First-principles data

ZnIn2Te4 (P-42m, #111)
functional: PET-OMAD-S (machine-learned potential)
V/N: 32.9 Å3/atom